Simulation summary

| crystal | space group | functional | remark | result |
|---|---|---|---|---|
| (100) Y₂MoTe₃O₁₂ surface | Pnma, #62 | HSE06, as a correction to r2SCAN+rVV10 | - | ionization energy of the lowest-energy surface (HSE06) 7.42 eV; electron affinity (EA) from the HSE06 hybrid functional 3.22 eV |
| Mn₂CuAl₃ | Cmmm, #65 | r2SCAN | the magnetic order is undecided | site magnetic moment (max.) 3.08 μB; volume magnetization μ_0M 0.00 T; magnitude of the spin polarization at the Fermi level 0.00 %; lowest energy among non-FM spin configurations, referenced to FM -2 meV per magnetic atom |
| Mg₂RuGa | Fm-3m, #225 | r2SCAN, harmonic | - | lowest Γ-point optical phonon frequency (r2SCAN, negative if imaginary) 98 cm⁻¹; max. phonon frequency at q = 0 (r2SCAN, without NAC) 303 cm⁻¹; ω_min at cell-doubling q-points (r2SCAN, negative if imaginary) -59 cm⁻¹; frequency of the leading phonon instability in r²SCAN (negative, 0 if no mode is unstable) -59 cm⁻¹; ω_max (r2SCAN) 325 cm⁻¹ |
| (110) V₂Rh₅Ge surface | P4/mmm, #123 | r2SCAN | - | γ_surf 2.31 J/m2 |